First-principles data

alpha-quartz SiO2 (space group P3121) by rSCAN (remark: doubtful: it includes the strain energy of another functional's geometry) → relative energy E_rel (reference: P6222 structure) -14.44 meV/atom
ordered InP0.5As0.5 (space group R3m, rhombohedral), ε_[11-20] = +2%, uniaxial by PBEsol → calculated VBM–CBM gap 0.0 eV
CdCu3S4 (space group P3m1, trigonal) by PET-OMat-S (machine-learned potential) (remark: without LO-TO splitting) → top zone-centre optical mode 309 cm^-1
IrCo2Ni (space group P-6m2) by WC → net magnetization 1.2 μB/atom